r²SCAN predicts that an In atom (with a share of the trapped electrons; neighbours O at 2.17, 2.22 and 2.23 Å; nearest metal Zn at 2.58 Å; 1.42 Å from the defect) at an O vacancy holding one H (charge -1; as H on metal; the missing O was bonded to 1 In and 3 Zn; nearest metals In at 1.4 Å, Zn at 2.2 Å, Zn at 2.4 Å, Zn at 3.0 Å and In at 3.2 Å) in non-crystalline InGaZnO4 (remark: not checked against measurements; a learned potential made the glass; metals trap two of the electrons, and in HSE06 such forms are almost never as stable as charge +1; includes a lasting rearrangement of the glass; without the cell's charged background, about 0.2 eV higher per unit of positive charge; with the core hole its sign may differ) has an initial-state In 1s core-level shift (CLS) from the mean In binding energy in the defect-free film of 0.19 eV and an In 1s BE shift (initial state only, same atom, defective minus pristine) of 0.20 eV.